{"compound": "monoclinic HgPtCl6", "space_group": "C2/m, monoclinic", "system": "ultrathin sheet, thickness of 2 layers", "method": "HSE06+D3", "E_vac − E_VBM [eV]": 7.66}
{"compound": "KAu3Sn3", "space_group": "Pmmn", "system": "(100) surface, 4.7 Å film", "method": "r²SCAN", "E_vac − E_VBM [eV]": 3.46}
{"compound": "orthorhombic Sr2MgBi2", "space_group": "Cmc21, orthorhombic", "system": "(110) surface, thickness t = 18.8 Å", "method": "r2SCAN+D3(BJ)-ATM", "E_vac − E_VBM [eV]": 3.03}
{"compound": "tetragonal ordered Sn0.5Ge0.5O2", "space_group": "I41md, tetragonal", "system": "(110) surface, thickness t = 9.2 Å", "method": "optB88-vdW", "E_vac − E_VBM [eV]": 7.97}
{"compound": "orthorhombic Ga2BN2P", "space_group": "Imm2, orthorhombic", "system": "(100) surface, thickness t = 6.4 Å", "method": "HSE06", "E_vac − E_VBM [eV]": 5.95}
{"compound": "rhombohedral KTaO3", "space_group": "R-3, rhombohedral", "system": "(11-20) surface, thickness t = 8.1 Å", "method": "r²SCAN", "E_vac − E_VBM [eV]": 6.82}
{"compound": "trigonal CsScGeBr6", "space_group": "P312, trigonal", "system": "(11-20) surface, thickness t = 10.5 Å", "method": "SG4", "E_vac − E_VBM [eV]": 6.08}
{"compound": "orthorhombic CrAsTe", "space_group": "Pca21, orthorhombic", "system": "(100) surface, thickness t = 12.6 Å", "method": "TPSS", "E_vac − E_VBM [eV]": 4.86}
{"compound": "trigonal ScAgSe2", "space_group": "P-3m1, trigonal", "system": "(10-10) surface, thickness t = 16.7 Å", "method": "LAK", "E_vac − E_VBM [eV]": 5.71}
{"compound": "V2CdBr6", "system": "Ti at the vanadium position in a sheet, 1 out of 10", "method": "vdW-DF-cx", "E_vac − E_VBM [eV]": 4.04}
{"compound": "monoclinic Pb3SnSSe3", "space_group": "Cm, monoclinic", "system": "(010) surface, thickness t = 10.6 Å", "method": "GGA-PBEsol", "E_vac − E_VBM [eV]": 4.42}
{"compound": "tetragonal BaZnTiSe4", "space_group": "P4/nbm, tetragonal", "system": "(100) surface, thickness t = 8.1 Å", "method": "r²SCAN", "E_vac − E_VBM [eV]": 6.09}
{"compound": "monoclinic ordered Sn0.2Ge0.8Te", "space_group": "Cm, monoclinic", "system": "(010) surface, thickness t = 4.2 Å", "method": "rVV10", "E_vac − E_VBM [eV]": 4.41}
{"compound": "TiSn2S6", "system": "sheet", "method": "HSE06", "E_vac − E_VBM [eV]": 7.41}
{"compound": "trigonal TiSi2C3", "space_group": "P3m1, trigonal", "system": "(11-20) surface, thickness t = 9.4 Å", "method": "r2SCAN+rVV10", "E_vac − E_VBM [eV]": 4.81}
{"compound": "orthorhombic ordered Hg0.6Zn0.4Te", "space_group": "Imm2, orthorhombic", "system": "(100) surface, thickness t = 8.9 Å", "method": "LDA", "E_vac − E_VBM [eV]": 5.21}
{"compound": "ordered Hf0.75Ti0.25SSe", "system": "Te at the S position (site 4 of 4) in a sheet, 1 out of 12", "method": "optB88-vdW", "E_vac − E_VBM [eV]": 5.97}
{"compound": "trigonal Ca2SnTe3", "space_group": "P-3m1, trigonal", "system": "(11-20) surface, thickness t = 6.7 Å", "method": "TASK", "E_vac − E_VBM [eV]": 3.77}
{"compound": "rhombohedral ordered Cd0.5Hg0.5S", "space_group": "R3m, rhombohedral", "system": "(11-20) surface, thickness t = 4.1 Å", "method": "SCAN", "E_vac − E_VBM [eV]": 5.99}
{"compound": "AuCuF6", "space_group": "R-3", "system": "(11-20) surface, 10.6 Å film", "method": "N12", "E_vac − E_VBM [eV]": 8.81}
{"compound": "rhombohedral ordered Cd0.2Zn0.8Se0.4Te0.6", "space_group": "R3m, rhombohedral", "system": "(11-20) surface, thickness t = 4.2 Å", "method": "HISS", "E_vac − E_VBM [eV]": 6.39}
{"compound": "rhombohedral NaCd4P3", "space_group": "R-3m, rhombohedral", "system": "(11-20) surface, thickness t = 10.8 Å", "method": "r²SCAN", "E_vac − E_VBM [eV]": 4.77}
{"compound": "rhombohedral MgZrO3", "space_group": "R-3, rhombohedral", "system": "(0001) surface, thickness t = 9.4 Å", "method": "EV93", "E_vac − E_VBM [eV]": 5.09}
{"compound": "ScBi2S4Cl", "space_group": "C2/m", "system": "(010) surface, 3.9 Å film", "method": "vdW-DF-cx", "E_vac − E_VBM [eV]": 6.37}
{"compound": "Sr2SnS3", "space_group": "C2/c", "system": "(001) surface, 7.9 Å film", "method": "HSE06", "E_vac − E_VBM [eV]": 4.02}
{"compound": "hexagonal NpBr3", "space_group": "P63/m, hexagonal", "system": "(0001) surface, thickness t = 4.4 Å", "method": "PBEsol+SOC", "E_vac − E_VBM [eV]": 4.60}
{"compound": "trigonal Rb2RhF6", "space_group": "P-3m1, trigonal", "system": "(11-20) surface, thickness t = 11.8 Å", "method": "r²SCAN", "E_vac − E_VBM [eV]": 6.22}
{"compound": "orthorhombic Cd2HgS3", "space_group": "Cmc21, orthorhombic", "system": "(100) surface, thickness t = 18.6 Å", "method": "HSE06", "E_vac − E_VBM [eV]": 6.34}
{"compound": "CoI3", "space_group": "C2/m", "system": "sheet, 1 layer", "method": "rVV10", "E_vac − E_VBM [eV]": 5.56}
{"compound": "monoclinic SrCuInSe3", "space_group": "P21/m, monoclinic", "system": "(010) surface, thickness t = 10.1 Å", "method": "HISS+SOC", "E_vac − E_VBM [eV]": 6.04}
{"compound": "CsRbZn2P2", "space_group": "P-3m1", "system": "(11-20) surface, 6.1 Å film", "method": "r²SCAN", "E_vac − E_VBM [eV]": 3.53}
{"compound": "K2PdS2", "space_group": "Immm", "system": "(100) surface, 7.2 Å film", "method": "GGA-PBEsol", "E_vac − E_VBM [eV]": 3.08}